Calculated properties

According to HSE, monoclinic Tl3Cs2I2Br3 (C2/m, no. 12) has an avg. distance from I to its 2 NNs of 3.423 Å and an avg. distance from Br to its 2 NNs of 3.344 Å.